Simulation summary

DFT-PBE run on HfZrSi2O8 (I-4m2), neutral Si vacancy (site 2 of 2), 36-atom cell finished: total spin moment m_s of the cell = 4 μ_B, largest local magnetic moment (spin contribution) = 0.760 μ_B
rev-vdW-DF2 run on monoclinic WReS4 (C2/m, no. 12), freestanding sheet, 1-layer slab finished: cleavage energy E_cl = 0.42 J/m^2
DFT-PBEsol run on orthorhombic Sr2GaAl2Ge (Pmm2, no. 25), V_Al^× center (next to 2 Ga and 1 Ge), 24-atom simulation cell, with respect to the elemental phases finished: E_form = 1.47 eV
HSE06@PBE run on ZrSSe (P3m1) finished: calculated VBM–CBM gap = 1.42 eV; vs expt.: ZrSSe (P-3m1): band gap = 1.46 eV (single crystal, n-type, approximate)
PET-MAD-S 1.6 (machine-learned potential) run on chalcopyrite CdSiAs2 (I-42d, no. 122), In_Cd center, 1 out of 8 finished: substitution energy E_sub = 0.21 eV
HSE06@PBE run on monoclinic HfSnO4 (P21/m, no. 11), (010)-oriented surface, t_film = 5.2 Å finished: calculated VBM–CBM gap = 3.52 eV
DFT (LDA) run on monoclinic MoSTe (Pm, no. 6), Bi_Te center (site 2 of 4), dopant: Bi, 25% finished: density of states N(E) averaged over approximately E_F ± 0.4 eV = 0.483 states/eV per atom
MACE-MPA-0 (machine-learned potential) run on hexagonal TaMoTe4 (P-6m2, no. 187), V_Te^× center (next to 3 Ta), 24-atom simulation cell, with respect to the elemental phases (remark: doubtful: it includes the strain energy of another functional's geometry) finished: E_form = 2.31 eV
DFT-PBEsol run on tetragonal In2AsP (P-4m2, no. 115), C_P center, 1 out of 8 finished: unit cell dimension a = 4.183 angstrom, unit-cell parameter c = 5.939 angstrom, ⟨d_NN⟩ (dopant site, 4-fold coordination) = 2.209 angstrom, relative variation of the volume per atom = -2.853 %
DFT-PBEsol run on Pb2Sn2SeS3, freestanding sheet finished: average in-plane Young's modulus of the sheet = 51.45 N/m
DFT-PBE run on Na3Pb2 (C2/m), (110) surface, 5.1 Å film finished: work function = 2.48 eV
MACE-MPA-0 (machine-learned potential) run on tetragonal HfZrSiGeO8 (I-4m2, no. 119) finished: elastic Debye temperature θ_D = 560.4 K